Simulation summary

Task: estimate the PBE result for a 2D sheet of S1 Se5 Ti1 W2.
Answer: average nearest-neighbor distance 2.498 Å, z_max − z_min of the atomic positions 3.457 Å, a-axis lattice constant 3.343 Å, lattice parameter b 17.43 Å, average nearest-neighbor distance around Ti (CN = 6) 2.527 Å and average nearest-neighbor distance around W (CN = 6) 2.547 Å

Task: estimate the MACE-MPA-0 (machine-learned potential) result for the (11-20) surface of Pb5S3SeTe in R3m (4.3 Å film).
Answer: γ_surf 0.15 J m-2

Q: What does LAK give for Mo2 Nb1 S8 W1 in Pmm2 (remark: doubtful: it includes the strain energy of another functional's geometry)?
A: The energy of mixing ΔE_mix (reference states: WMoS4 and NbMoS4, both in space group Pmmn) is 8.581 meV per atom.

Task: estimate the r2SCAN result for Mo5 W1 in P2/m.
Answer: DOS within ~0.2 eV of E_F 0.531 states/eV per atom